Compound & Symmetry & Case & Method & Remark & Result \\
\hline
amorphous indium gallium zinc oxide with an atomic ratio of In:Ga:Zn = 3:1:2 & - & In atom (with a share of the trapped electrons; neighbours O at 2.11, 2.13 and 2.17 Å; nearest metal In at 2.80 Å; 3.19 Å from the defect) at an O vacancy holding one H (charge -1; as H on metal; the missing O was bonded to 1 In, 1 Ga and 2 Zn; nearest metals Zn at 1.9 Å, Ga at 1.9 Å, Zn at 2.4 Å, In at 3.2 Å and Ga at 3.4 Å) & r2SCAN & a learned potential made the glass; it may ionize in a larger cell; metals trap two of the electrons, and in HSE06 such forms are almost never as stable as charge +1 & gain of s electrons in the atom's sphere (relative to the same atom without the defect) 0.24 \\
bare Cu(111) slab & - & HfCl4 adsorbed on a full inhibitor layer of HCOOH (bound by HCOOH → CHO2* + ½ H2; 6.7 per nm²), simulation cell cross-section 1.48 nm² & transition-state theory on optB88-vdW//r2SCAN+rVV10 & not checked against measurements; the inhibitors move aside, over an unknown barrier; with estimated vibrations & Arrhenius activation energy of molecular desorption (250 °C) 1.63 eV; log10 of the rate constant of molecular desorption in s⁻¹ (150 °C) -2.6; log10 of the rate constant of molecular desorption in s⁻¹ (250 °C) 1.1; log10 of the rate constant of molecular desorption in s⁻¹ (350 °C) 3.6 \\
cubic boron monoarsenide & - & (H$_{i}$ + As$_{B}$) complex, ground-state structure at each charge state q & DD-r2SCAN & not checked against measurements & relaxation volume (charge -1, Fermi level at the valence band top) 20.5 Å³; relaxation volume (charge -1, Fermi level at the conduction band bottom) 21.5 Å³; slope of the formation energy with tensile biaxial strain in the (001) plane (charge -1, Fermi level at the valence band top) -286 meV/%; slope of the formation energy with tensile strain under uniaxial stress along [110] (charge -1, Fermi level at the valence band top, minimum over orientations) -146 meV/%; slope of the formation energy with tensile strain under uniaxial stress along [110] (charge -1, Fermi level at the valence band top, maximum over orientations) -135 meV/% \\
a-In-Ga-Zn-O (In:Ga:Zn = 2:1:2) containing an F_i defect & - & charge -1, as a fluoride ion, with F bonded to In at 2.12 Å, Zn at 2.39 Å, In at 2.48 Å & r2SCAN & a learned potential made the glass & highest harmonic wavenumber of the defect's atoms, with the host held 385 cm-1; Bader charge of that F -0.81 e \\
the gas-phase dissociative electron attachment e⁻ + TiHF3 → TiHF2 + F⁻ & - & - & ωB97M-V//ωB97X-D3(BJ) & not checked against measurements & thermochemical threshold energy at 0 K 2.48 eV \\
non-crystalline SiO$_2$ layer over a non-crystalline InGaZnO$_4$ underlayer & - & O atom (bonded to 1 Zn at 1.95 Å and 2 In at 2.01 to 2.08 Å; 5.7 Å into the amorphous InGaZnO4 from the interface) in a stack & HSE06 & one small model of the interface & intrinsic-atomic-orbital (IAO) charge of O (ground state) -0.98 e \\
two-atom system of uncharged Rb and Ag in free space & - & lowest-lying state found, central collision (b = 0), energy in the centre-of-mass frame & scalar-relativistic ωB97M-V & not checked against measurements & distance of closest approach (at 1000 eV) 0.671 Å; distance of closest approach (at 3000 eV) 0.4743 Å \\
gaseous Si(OCH3)2(N(SiH3)2)(CH2CH2CH3) & - & - & ωB97X-D3(BJ) & - & dipole moment 1.59 D \\
amorphous indium gallium zinc oxide with an atomic ratio of In:Ga:Zn = 2:1:1 & - & O atom (bonded to 2 In and 1 Ga; 3.27 Å from the defect) at interstitial H (charge +1; as a hydroxyl; nearest metals In at 2.6 Å, Ga at 2.6 Å, In at 2.7 Å, Ga at 2.8 Å and In at 2.8 Å) & r2SCAN & not checked against measurements; a learned potential made the glass; without the cell's charged background, about 0.2 eV higher per unit of positive charge; with the core hole its sign may differ & initial-state O 1s binding-energy shift (relative to its element's mean in the defect-free film) -0.80 eV; initial-state O 1s binding-energy shift (relative to the same atom without the defect) -0.01 eV \\
monoclinic hafnium(IV) oxide & P2$_1$/c & Se$_{O}$, O site type: 3 × Hf at mean 2.08 Å, spin polarization 0 μB at q = +2 and 1 μB at q = +1 & HISS & it has rearranged away from the named sites; one charge is never the lowest (negative U); the host also self-traps holes; such values missed their lab check & emission width at 0 K (hole capture at charge +1) 0.54 eV \\
Pca2_1 ZrO$_2$:Si (6.25% of cation sites) with the dopants placed in successive adjacent cation planes perpendicular to the polar phase's c axis & - & zero stress, Zr$_{30}$Si$_2$O$_{64}$ supercell, single domain, axis 1 ∥ long axis, axis 3 ∥ P (fluorite reference) & r2SCAN+rVV10 & not checked against measurements & elastic constant C44 74 GPa; elastic constant C55 53 GPa; elastic constant C66 98 GPa \\
reaction Ru(OH)* + H* → Ru* + H$_2$O* on Ru(10-11) & - & - & rev-vdW-DF2 & the saddle is only one stage's, and another may be higher; DFT didn't follow the whole path & Ru-O distance in the transition state (breaking bond) 2.03 Å; O-H distance in the transition state (forming bond) 1.43 Å; magnitude of the transition state's imaginary frequency (rigid slab) 1103 cm-1; net Bader charge on the adsorbate in the transition state -0.07 e; zero-point correction to the forward barrier -0.06 eV \\
SiHCl$_2$/Mo(110) adsorption system & - & - & r2SCAN+rVV10//rev-vdW-DF2 & the same calculation in rev-vdW-DF2 missed its lab check; some starts fell apart, so it may be short-lived & formation energy (against HCl(g), SiH4(g) and H2(g)) -3.98 eV \\
hexagonal pentatitanium trisilicide & P6$_3$/mcm & V$_{Ti}$, Ti sublattice, 6g sites & r2SCAN + defect scattering theory & not checked against measurements; only the initial slope, as a whole at.% may add far less & residual resistivity in the dilute limit (averaged over directions) 63.9 μΩ cm per at.%; residual resistivity in the dilute limit (along a) 80.2 μΩ cm per at.%; residual resistivity in the dilute limit (along c) 31.5 μΩ cm per at.% \\
gaseous Rh(SiH3)(CO)3 & - & name: tricarbonyl(silyl)rhodium & binary-encounter-Bethe (BEB) theory on Hartree-Fock orbitals with an ωB97M-V threshold & not checked against measurements; Hartree-Fock's electronic state may differ from DFT's & total electron-impact ionization cross section at 70 eV 16.5 Å²; total electron-impact ionization cross section at 100 eV 16.5 Å²; total electron-impact ionization cross section at 200 eV 13.8 Å²; total electron-impact ionization cross section at 500 eV 8.42 Å²; total electron-impact ionization cross section at 1000 eV 5.20 Å² \\
gas-phase reaction SiH4 → SiH2 + H2 & - & - & CCSD(T)//PBE0-D3(BJ) & the same calculation in ωB97M-V missed its lab check & activation enthalpy at 298 K (one step) 238.6 kJ/mol \\